{"formula": "ZnMg2P2", "sg": "P3m1, trigonal", "case": "temperature: melting, phases: both", "xc": "ab initio molecular dynamics (r2SCAN, at a learned potential's melting point)", "AIMD crystal volume at the calculated melting temperature [Å3/atom]": 19.92}